transition-state theory on RPBE//r²SCAN+rVV10 predicts that the etch step *NbCl3 + *Cl → NbCl4(g) (the Nb is an adatom, and takes Cl from the terrace) on (110) surface of niobium carrying 0.8 Cl per nm² on the terrace (1.23 nm² surface cell) (remark: not checked against measurements; a higher saddle may lie on the way; the products lie above the transition state) has a log10 of the rate constant of crossing the barrier in s⁻¹ (25 °C) of 5.7, a log10 of the rate constant of crossing the barrier in s⁻¹ (250 °C) of 8.6 and a log10 of the rate constant of crossing the barrier in s⁻¹ (600 °C) of 10.2.